First-principles data

rev-vdW-DF2 gives the (100) surface of Ti2ZnSn (I4/mmm) (6.0 Å film) a mean density of states in a window of roughly ±0.2 eV centred on E_F of 1.026 states/eV per atom.
HISS gives the (010) facet of gallium aluminum sulfide GaAlS₃ (Pnma) (5.3 Å thick film) a theoretical smallest direct gap of 3.786 eV.